| Compound | Space group | System | Theory | Remark | Result |
|---|---|---|---|---|---|
| CdZn₇S₅Se₃ | P3m1, no. 156 | Sb on the S site (SbS) (site 2 of 5), 1 out of 15 | HSE06 hybrid DFT | doubtful: the k-mesh, or the interpolation on it, may be too coarse | theoretical largest energy gap near the Fermi level 2.059 eV; total spin moment per cell 0.000 μB; highest spin magnetic moment among all atomic sites 0.000 μB |
| KNaMg₂P₂ | P4mm, no. 99 | neutral Mg-site vacancy (VMg), 24 atoms per supercell | HSE06 hybrid DFT | doubtful: the moment doesn't fit the electron count, so bands are partly filled on this k-mesh | theoretical largest energy gap near the Fermi level 1.164 eV; theoretical gap between the highest occupied and lowest unoccupied levels 0.000 eV; total spin moment per cell 1.75 μB; highest spin magnetic moment among all atomic sites 0.215 μB |
| Ga2AlAsSb2 | Pm | - | HSE06 hybrid DFT | - | theoretical largest energy gap near the Fermi level 0.706 eV; theoretical gap between the highest occupied and lowest unoccupied levels 0.706 eV |
| YSc₂InN₄ | Imma, no. 74 | - | HSE06 hybrid DFT | - | theoretical largest energy gap near the Fermi level 1.896 eV; theoretical gap between the highest occupied and lowest unoccupied levels 1.896 eV |
| GaAl₄BN₆ | P3, no. 143 | neutral Ga-site vacancy (VGa), 72 atoms per supercell | HSE06 hybrid DFT | - | theoretical largest energy gap near the Fermi level 2.667 eV; theoretical gap between the highest occupied and lowest unoccupied levels 1.330 eV; total spin moment per cell 3 μB; highest spin magnetic moment among all atomic sites 0.521 μB |
| MgAgCl₃ | P3̄1m, no. 162 | - | HSE06 hybrid DFT | - | theoretical largest energy gap near the Fermi level 4.652 eV; theoretical gap between the highest occupied and lowest unoccupied levels 4.652 eV |
| RbCdIrCl₆ | P312, no. 149 | neutral F interstitial (Fᵢ), 27 atoms per supercell | HSE06 hybrid DFT | - | theoretical largest energy gap near the Fermi level 2.341 eV; total spin moment per cell 1 μB; highest spin magnetic moment among all atomic sites 0.488 μB |
| Ga₂S₂Te | I4₁md, no. 109 | Ca on the Ga site (CaGa), 4.17% Ca substitution | HSE06 hybrid DFT | - | theoretical largest energy gap near the Fermi level 1.667 eV; theoretical gap between the highest occupied and lowest unoccupied levels 1.201 eV; total spin moment per cell 1 μB; highest spin magnetic moment among all atomic sites 0.387 μB |